Simulation summary

Task: estimate the HSE06 hybrid DFT result for V_Ga close to the coherent Al₀.₂₅Ga₀.₇₅N/GaN(0001) heterointerface, Al₀.₂₅Ga₀.₇₅N strained to GaN (1.0 Å into the Al0.25Ga0.75N from interface 2, the N face, (000-1), of GaN against Al0.25Ga0.75N, at a site bonded to 4 N) (remark: one site in one model; a metastable level; the defect moves or rebonds away from this site; a broken-symmetry spin state; this method missed its lab check).
Answer: ε(+2/+1) − E_VBM, GaN 0.61 eV, trap depth below the GaN conduction band edge, +2/+1 transition 2.60 eV, ε(+2/+1) − E_VBM, Al₀.₂₅Ga₀.₇₅N 0.83 eV and trap depth below the Al₀.₂₅Ga₀.₇₅N conduction band edge, +2/+1 transition 2.89 eV

Task: estimate the r2SCAN meta-GGA result for β-Ga2O3 (C2/m) with Lu on 1.67% of the Ga sites (6.3×10²⁰ cm⁻³) (periodic array of neutral dopants, site beside 6 O, at the undoped r2SCAN lattice, site symmetry m) (remark: not checked against measurements).
Answer: mean NN distance d_NN of Lu 2.159 angstrom, distance from Lu to its closest neighboring atom 2.090 angstrom, longest bond length around Lu 2.232 angstrom, magnitude of the Lu off-centring from the lattice site 0.09 angstrom and ⟨d_NN⟩ of the replaced atom in the pure host 1.998 angstrom